Computed values

Task: estimate the ωB97M-V//ωB97X-D3(BJ) result for the gas-phase abstraction reaction of F atoms with Hf(CH3O)4 to give Hf(CH3O)3(HCHO) and HF (remark: this method missed its lab check on activation energies; the saddle lies below the separated products).
Answer: activation enthalpy at 298 K (from separated reactants, doublet path) -180.4 kJ/mol

Task: estimate the PW6B95-D3(BJ)//ωB97X-D3(BJ) result for the gas-phase ligand exchange Cu(dmap)2 + SiH(CH3)3 → CuH(dmap) + Si(CH3)3(OCH(CH2N(CH3)2)(CH3)) (dmap: 1-dimethylamino-2-propoxide) (remark: not checked against measurements; the saddle lies below the separated products).
Answer: activation enthalpy at 298 K (from separated reactants, doublet path) 37.2 kJ/mol